DFT results

| Formula | Case | Theory | Remark | Result |
|---|---|---|---|---|
| Mo-on-Si substitution near the interface between an amorphous SiO2 overlayer and a MoS2 monolayer | site in the amorphous SiO2 film, 4.2 Å off interface 2, CN = 4 (O) | r2SCAN+rVV10 | one site in one model; the same calculation in HSE06 missed its lab check | transition level above valence band of monolayer MoS2 (+1/0) 0.50 eV |
| twofold-coordinated O with a dangling bond (bonded to two Al) near the a-Al2O3/monolayer-MoS2 interface | d_int = 1.3 Å (in a-Al2O3, from interface #1) | TASK | one site in one model; the defect moves or rebonds away from this site; includes a wider rearrangement of the stack; its depth differs with its charge; the same calculation in HSE06 missed its lab check | transition level above valence band of monolayer MoS2 (+1/-1) 0.25 eV |
| O interstitial near the amorphous HfO2/monolayer MoS2 interface | 0.4 Å into the monolayer MoS2 from interface 1, bonded to 3 Hf at charge +1, bonded to 3 Hf at charge -2 | r2SCAN+rVV10 | one site in one model; one charge is only metastable; includes a wider rearrangement of the stack; the defect moves or rebonds away from this site; not converged with the cell's size; its depth differs with its charge; the same calculation in HSE06 missed its lab check | transition level above valence band of monolayer MoS2 (0/-1) 2.28 eV |